Within RPBE//rev-vdW-DF2, CH₃CCH₂(ads) → CH₃CCH(ads) + H(ads) on Al-terminated NiAl(100) (remark: not checked against measurements) is found to have a reaction energy (each species adsorbed separately) of -0.31 eV. Within optB88-vdW//rev-vdW-DF2, loss of CH₃C(CH₂)CH₃ from adsorbed Zr(CH₃C(CH₂)CH₃)Cl₃, giving ZrCl₃* + CH₃C(CH₂)CH₃* on Al-terminated D023-ZrAl₃(110) (remark: this method puts whole depositions too far uphill) is found to have a reaction energy (each species adsorbed separately) of 0.45 eV. Within rev-vdW-DF2, the reaction of adsorbed cyclo[CCCH₂CH₂CCHCH₂CH₂] with adsorbed O to adsorbed cyclo[CCCH₂CH₂CCCH₂CH₂] and OH on Ir(100) (remark: not checked against measurements) is found to have a reaction energy (each species adsorbed separately) of -0.59 eV. Within rev-vdW-DF2//r2SCAN+rVV10, the etch step *RuCl + *Cl → RuCl2(g) (the Ru is an adatom, and takes Cl from the terrace) on RuAl(110) with 6.0 Cl per nm² on its terrace (1.00 nm² slab cell) (remark: not checked against measurements; its electronic state is in doubt; r2SCAN+rVV10's magnetism here may be an artefact; the open-shell product is less sure) is found to have a reaction energy (to the separated products) of 4.51 eV, a desorption energy of the gaseous product of 4.39 eV and a desorption energy of the gaseous product (from its lowest adsorbed form found) of 4.40 eV. Within rev-vdW-DF2, the reaction Rh(acac)(cod)* + O* → Rh(cod)* + CH3C(O)2CHC(CH3)O* on Rh(211) (acac: acetylacetonate, cod: 1,5-cyclooctadiene) (remark: this method puts whole depositions too far uphill) is found to have a reaction energy (each species adsorbed separately) of 0.06 eV. Within r2SCAN+rVV10, the etch step (*O)(*Si)(*SiF)SiF + F(g) → (*O)(*Si)SiF2 + *SiF• (F• breaking the Si-Si dimer bond; O inserted in one of its back bonds) on F-terminated Si(100)-(2×1), one F per dimer atom (1.18 nm² slab cell) (remark: not checked against measurements) is found to have a reaction energy (from the separated reactants to the product) of -4.40 eV. the reaction AlH2I* → AlH2* + I* on Al/Cu-terminated θ-CuAl2(101) was studied in RPBE//rev-vdW-DF2 (remark: this method puts whole depositions too far uphill), where its reaction energy (each species adsorbed separately) equals 0.01 eV. CH₃CH₂I(a) → CH₃CHI(a) + H(a) on the Mo(110) surface with a preadsorbed oxygen density of 10.7 atoms/nm² (slab cell with a surface area of 1.12 nm²) was studied in rev-vdW-DF2 (remark: not checked against measurements; the layer rearranges into a higher form than its reference, and a lower one may exist; an adsorbed state may be short-lived; the layer rearranges into a lower form than its reference; the layer has a lower arrangement that the search missed), where its reaction energy (each species adsorbed separately) equals 0.33 eV.